{"compound": "francium hydride (FrH)", "space_group": "P6₃/mmc", "method": "r²SCAN with independent particles and HSE06's gap, where absorption reaches 1 per μm", "remark": "by direct transitions alone, 0.18 eV above the indirect gap", "E(α = 1 μm⁻¹) [eV]": 3.76}
{"compound": "AcLa₂O₇Rh", "space_group": "Cmcm", "method": "an independent-particle absorption spectrum (r²SCAN, shifted to HSE06's gap)", "remark": "by direct transitions alone, 0.24 eV above the indirect gap", "E(α = 1 μm⁻¹) [eV]": 1.21}
{"compound": "hafnium(IV) oxide (HfO₂)", "space_group": "Pnma", "system": "gap: HSE06, wavelength: 589, thickness: 500", "method": "r²SCAN with independent particles and HSE06's gap, where absorption reaches 1 per μm", "E(α = 1 μm⁻¹) [eV]": 6.54}
{"compound": "Mg3P8Te3", "space_group": "P21/m", "method": "r²SCAN+rVV10 with independent particles and HSE06's gap, where absorption reaches 1 per μm", "E(α = 1 μm⁻¹) [eV]": 1.47}
{"compound": "titanium(IV) oxide (TiO₂)", "space_group": "Pbcn", "method": "r²SCAN with independent particles and HSE06's gap, where absorption reaches 1 per μm", "E(α = 1 μm⁻¹) [eV]": 4.05}
{"compound": "Ga₄In₆Te₂₅", "space_group": "I4̄", "method": "an independent-particle absorption spectrum (r²SCAN+rVV10, shifted to HSE06's gap)", "E(α = 1 μm⁻¹) [eV]": 1.58, "IPA birefringence Δn(0) in the static limit": 0.732, "polarization anisotropy of the absorption onset [eV]": 0.36, "index of refraction n(λ → ∞) at the independent-particle level": 3.60, "high-frequency dielectric constant ε_∞ in the independent-particle approximation": 12.99, "maximum theoretical power conversion efficiency (PCE) of a solar absorber layer 50 nm thick [%]": 18.1}
{"compound": "CuO₃Y", "space_group": "Pnma", "method": "r²SCAN+U+rVV10 with independent particles and r²SCAN+U+rVV10's gap, where absorption reaches 1 per μm", "remark": "by direct transitions alone, 0.25 eV above the indirect gap", "E(α = 1 μm⁻¹) [eV]": 0.83}
{"compound": "AlClIInTe₂", "space_group": "P3m1", "method": "r²SCAN+rVV10 with independent particles and HSE06's gap, where absorption reaches 1 per μm", "remark": "0.50 eV above the gap", "E(α = 1 μm⁻¹) [eV]": 2.66}
{"compound": "β-gallium monoselenide", "method": "r²SCAN with independent particles and HSE06's gap, where absorption reaches 1 per μm", "E(α = 1 μm⁻¹) [eV]": 1.94}
{"compound": "AlBe₈LiMg₂N₈", "space_group": "C2/m", "system": "gap: HSE06, wavelength: 589, thickness: 500", "method": "r²SCAN with independent particles and HSE06's gap, where absorption reaches 1 per μm", "remark": "by direct transitions alone, 1.43 eV above the indirect gap", "E(α = 1 μm⁻¹) [eV]": 6.85}
{"compound": "nickelic oxide (Ni₂O₃)", "space_group": "R3̄", "system": "gap: HSE06, wavelength: 589, thickness: 500", "method": "r²SCAN+U with independent particles and HSE06's gap, where absorption reaches 1 per μm", "remark": "by direct transitions alone, 0.06 eV above the indirect gap", "E(α = 1 μm⁻¹) [eV]": 1.88}
{"compound": "bismuth pyrotitanate (Bi₂Ti₂O₇)", "space_group": "P3₁", "system": "gap: own, wavelength: 589, thickness: 500", "method": "r²SCAN with independent particles and r²SCANh's gap, where absorption reaches 1 per μm", "E(α = 1 μm⁻¹) [eV]": 3.76}
{"compound": "RbKCdSn", "space_group": "Pmmn", "system": "gap: HSE06, wavelength: 589, thickness: 30", "method": "r²SCAN with independent particles and HSE06's gap, where absorption reaches 1 per μm", "remark": "0.31 eV above the gap", "E(α = 1 μm⁻¹) [eV]": 0.70}
{"compound": "infinite-layer CaCuO₂", "method": "r²SCAN+U+rVV10 with independent particles and r²SCAN+U+rVV10's gap, where absorption reaches 1 per μm", "remark": "by direct transitions alone, 0.97 eV above the indirect gap", "E(α = 1 μm⁻¹) [eV]": 1.82}
{"compound": "O₆SnTi₂", "space_group": "C2/c", "system": "gap: HSE06, wavelength: 2000, thickness: 500", "method": "r²SCAN with independent particles and HSE06's gap, where absorption reaches 1 per μm", "remark": "by direct transitions alone, 0.13 eV above the indirect gap", "E(α = 1 μm⁻¹) [eV]": 4.37}
{"compound": "As₄CdSi₂Zn", "space_group": "I4̄", "method": "r²SCAN with independent particles and HSE06's gap, where absorption reaches 1 per μm", "E(α = 1 μm⁻¹) [eV]": 1.90}
{"compound": "Au₃Pt₉Sb₁₆Y₃Zr₉", "space_group": "R3m", "method": "r²SCAN with independent particles and HSE06's gap, where absorption reaches 1 per μm", "remark": "by direct transitions alone, 0.33 eV above the indirect gap", "E(α = 1 μm⁻¹) [eV]": 0.58}
{"compound": "Ca2AuO3", "space_group": "C2/m", "method": "r²SCAN with independent particles and HSE06's gap, where absorption reaches 1 per μm", "remark": "by direct transitions alone, 0.10 eV above the indirect gap", "E(α = 1 μm⁻¹) [eV]": 2.36}
{"compound": "MgS₄V₂", "space_group": "Pnnm", "method": "r²SCAN+rVV10 with independent particles and HSE06's gap, where absorption reaches 1 per μm", "remark": "by direct transitions alone, 0.04 eV above the indirect gap", "E(α = 1 μm⁻¹) [eV]": 1.44}
{"compound": "AuCs₂O₄P", "space_group": "C2/m", "system": "gap: HSE06, wavelength: 589, thickness: 500", "method": "r²SCAN with independent particles and HSE06's gap, where absorption reaches 1 per μm", "E(α = 1 μm⁻¹) [eV]": 3.10}
{"compound": "FeGaO₆Rh₂", "space_group": "Pc", "method": "r²SCAN+U with independent particles and r²SCAN+U's gap, where absorption reaches 1 per μm", "remark": "by direct transitions alone, 0.04 eV above the indirect gap", "E(α = 1 μm⁻¹) [eV]": 1.66}
{"compound": "Hf₈O₁₅", "space_group": "P1", "method": "r²SCAN with independent particles and G0W0's gap, where absorption reaches 1 per μm", "remark": "by direct transitions alone, 0.08 eV above the indirect gap", "E(α = 1 μm⁻¹) [eV]": 3.01}
{"compound": "Hg2AsO3", "space_group": "P-31m", "method": "r²SCAN with independent particles and HSE06's gap, where absorption reaches 1 per μm", "remark": "by direct transitions alone, 0.55 eV above the indirect gap", "E(α = 1 μm⁻¹) [eV]": 1.91}
{"compound": "Au₃GdO₆", "space_group": "I4₁/a", "system": "gap: HSE06, wavelength: 589, thickness: 500", "method": "r²SCAN with independent particles and HSE06's gap, where absorption reaches 1 per μm", "remark": "0.39 eV above the gap", "E(α = 1 μm⁻¹) [eV]": 3.29}